a-InGaZnO4 at a low density of 5.24 g/cm³, nearest metal to an H on metal at an O vacancy holding two H (charge 0) by HSE06 on r2SCAN geometries (remark: such values missed their lab check; a learned potential made the glass; most sites include a lasting rearrangement of the glass) => size of the quadrupole coupling C_Q of ⁶⁷Zn (mean over 6 sites where that is Zn) 25.4 MHz, size of the quadrupole coupling C_Q of ⁶⁷Zn (lowest of 6 sites where that is Zn) 15.7 MHz, size of the quadrupole coupling C_Q of ⁶⁷Zn (highest of 6 sites where that is Zn) 35.0 MHz, scatter (1σ) of the size of the quadrupole coupling C_Q of ⁶⁷Zn (over 6 sites where that is Zn) 8.1 MHz